Relaxed structures from a DFT study of the gas-phase protolysis BBr(OH)2 + H2O → B(OH)3 + HBr

They can include metastable forms and fragments. Learned potentials proposed many of the starting structures.

The reactants' complex (1 B, 1 Br, 4 H and 3 O atoms, singlet), relaxed in ωB97X-D3(BJ):
9
pbc="F F F"
O -0.371 -2.271 1.123
H -0.431 -2.109 2.073
B -0.133 -1.125 0.439
O -0.012 0.072 1.037
H 0.164 0.83 0.439
Br 0.022 -1.318 -1.503
O 0.481 1.975 -0.884
H 0.48 1.329 -1.607
H -0.2 2.618 -1.118
